{"compound": "low quartz (SiO2)", "system": "Ga–Cu complex (Ga(Si)–Cu(i)), charge +1, spin 1/2, about C1 symmetry, nucleus: O with 2 Si at 1.63 to 1.66 Å and 1 Cu at 2.37 Å, 2.37 Å from the atom with the most spin", "method": "DD-PBE0 on HSE06 geometries", "isotropic hyperfine interaction with the oxygen-17 nucleus [MHz]": -10.2, "axial component of the ¹⁷O hyperfine tensor, (A∥ − A_iso)/2 [MHz]": -3.10, "¹⁷O quadrupolar coupling constant CQ [MHz]": -5.00, "Voronoi atomic spin population ρ [electrons]": 0.013}
{"compound": "additional yttrium atom in the amorphous AlN matrix", "system": "charge +3, Fermi level at mid-gap, mean over cells' lowest sites", "method": "DD-PBE0 on r2SCAN geometries", "remark": "not checked against measurements; a learned potential made the glass", "E_sol (ref. free Y atom) [eV]": -4.41}